## Zr2Zn3 (Cmcm)
r2SCAN meta-GGA results
resistivity–mean free path product along the worst axis: 57.1 ×10⁻¹⁶ Ω m²

## monoclinic Sr5Mn2N6 (C2/c, no. 15)
r2SCAN meta-GGA results
single-crystal elastic constant C44: 38.8 GPa
single-crystal elastic constant C55: 47.0 GPa
single-crystal elastic constant C66: 38.7 GPa
single-crystal elastic constant C15: -1.8 GPa
single-crystal elastic constant C25: -3.9 GPa
single-crystal elastic constant C35: -18.0 GPa

## Ta2O5 (P2/m)
r²SCAN + SOC results
valence-band spin splitting: 0.00 meV
valence-band spin-splitting constant: 0.00 eV Å
magnitude of the conduction-band spin splitting: 0.00 meV
k-linear conduction-band spin-splitting coefficient: 0.00 eV Å

## C8H8Br2CoN2S2 (C2/c)
HSE06 hybrid DFT results
calculated VBM–CBM gap: 2.95 eV

## orthorhombic CaPdSi (Pnma, no. 62)
r2SCAN meta-GGA results
atomic volume: 18.9 Å³/atom

## SrPd2Ag (R-3m)
r2SCAN meta-GGA results
intraband plasma frequency: 3.35 eV
RMS Fermi velocity: 5.41 ×10⁵ m/s
electrical resistivity times electron MFP: 25.9 ×10⁻¹⁶ Ω m²
lowest Drude plasma frequency: 3.33 eV
maximum plasma frequency: 3.39 eV
resistivity–mean free path product along the best axis: 25.0 ×10⁻¹⁶ Ω m²

## rhombohedral Au2BiSb (R-3m, no. 166)
r²SCAN+rVV10 results
real dielectric function ε1(633 nm): -22
optical dielectric constant (imaginary part, 633 nm): 25

## monoclinic Ta3VIr4 (P2/m, no. 10)
r2SCAN meta-GGA results
single-crystal elastic constant C11: 489 GPa
single-crystal elastic constant C12: 190 GPa
single-crystal elastic constant C13: 215 GPa
single-crystal elastic constant C22: 483 GPa
single-crystal elastic constant C23: 169 GPa
single-crystal elastic constant C33: 498 GPa